Task: estimate the PBEsol ΔSCF on r2SCAN geometries result for a pair made of a substitutional Zr impurity at the Hf site and a vacant O site in monoclinic hafnia (P2₁/c, #14) (charge -2, on the O site with 4 Hf at 2.14 to 2.25 Å, atom: Hf with 6 O at 2.11 to 2.24 Å, 2.0 Å from the defect) (remark: such values missed their lab check, which had only other elements; the ground state's spin is unsure; the frozen core may make Hf's shifts 10 to 20% too large; less sure, as charge may have moved towards the hole).
Answer: EB(Hf 4f) − EB(Hf 4f, perfect crystal) -1.74 eV